DFT results

According to DFT (r2SCAN), hexagonal Mn₃Fe₃Sn₂ in P-6m2 (remark: doubtful: it includes the strain energy of another functional's geometry) has an energy of formation of 0.15 eV/atom. According to MACE-MPA-0+D3(BJ) (machine-learned potential), trigonal ordered InTe₀.₅Se₀.₂₅S₀.₂₅ in P3m1 (P3m1 site ordering, fraction of unlike pairs = 12%) has an energy of formation of -0.38 eV/atom. At the PBEsol+D3(BJ) level, Al2AsSb in R3m shows an energy of formation of -0.18 eV/atom. According to PET-MAD-S 1.6 (machine-learned potential), TaNb3N4 in Pmm2 has an energy of formation of -1.34 eV/atom. At the rSCAN level, tetragonal ordered Hf₀.₇₅Ti₀.₂₅O₂ in I-42m (remark: doubtful: it includes the strain energy of another functional's geometry) shows an energy of formation of -3.66 eV/atom. At the DFT (PBEsol) level, hexagonal ZrN in P-6m2 shows an energy of formation of -1.57 eV/atom. Experimentally, ZrN (B1, Fm-3m) has a formation enthalpy of -365.5 kJ/mol, or -1.894 eV/atom. According to PET-MAD-S 1.6 (machine-learned potential), monoclinic ordered Ta₀.₅Nb₀.₅Mo in P2/m has an energy of formation of -0.07 eV/atom. According to DFT (PBE), orthorhombic ordered CsTa₀.₅Nb₀.₅O₃ in Pmm2 has an energy of formation of -2.54 eV/atom. According to DFT (LDA), trigonal In₂GaAl₃Sb₆ in P3m1 (remark: doubtful: it includes the strain energy of another functional's geometry) has an energy of formation of -0.07 eV/atom. At the DFT (PBEsol) level, Zn2SiO4 in I-42d shows an energy of formation of -2.10 eV/atom. In the lab, Zn2SiO4 (R-3) shows a formation enthalpy of -1636.7 kJ/mol (298 K). According to DFT (PBE), monoclinic ordered PbSe₀.₅Te₀.₅ in Cm (remark: doubtful: it includes the strain energy of another functional's geometry) has an energy of formation of -0.46 eV/atom. At the WC level, hexagonal SrPbH₄ in P-6m2 (remark: doubtful: it includes the strain energy of another functional's geometry) shows an energy of formation of -0.15 eV/atom. At the revTPSS level, hexagonal IrCuAl₆ in P-6m2 (remark: doubtful: it includes the strain energy of another functional's geometry) shows an energy of formation of -0.27 eV/atom. According to SevenNet-0 (machine-learned potential), monoclinic ordered Zr₀.₅Ti₀.₅O₂ in P2₁ has an energy of formation of -3.17 eV/atom. Experiment gives Zr0.5Ti0.5O2 (Pbcn) a formation enthalpy of -3.4964 eV/atom (298 K). According to PBE+D3(BJ), orthorhombic ZnSn₃O₄ in Pmm2 has an energy of formation of -1.24 eV/atom. At the PBE+D3(BJ) level, hexagonal NbMo₂ReS₈ in P-6m2 shows an energy of formation of -0.88 eV/atom. According to DFT (PBE), Ti2P4Se in P-6m2 has an energy of formation of -0.10 eV/atom. According to PET-OMat-S (machine-learned potential), monoclinic MoPdGe₂ in P2₁ has an energy of formation of -0.20 eV/atom. According to DFT (LDA), rhombohedral Co₃Au₃Sn₂ in R3m has an energy of formation of 0.14 eV/atom. According to PET-OMat-S (machine-learned potential), trigonal In₃Ga₂AlAs₆ in P3m1 has an energy of formation of -0.28 eV/atom. At the DFT (PBEsol) level, trigonal Hg₂PI in P3m1 shows an energy of formation of 0.03 eV/atom. According to DFT (PBEsol), tetragonal Ta₂MnFe in P4/mmm has an energy of formation of -0.23 eV/atom. At the MACE-MPA-0 (machine-learned potential) level, orthorhombic ordered Hf₀.₂₅Ti₀.₅Zr₀.₂₅O₂ in Pmm2 shows an energy of formation of -3.39 eV/atom. According to PBE+D3, orthorhombic CsInOS in Pmm2 (remark: doubtful: it includes the strain energy of another functional's geometry) has an energy of formation of -1.13 eV/atom.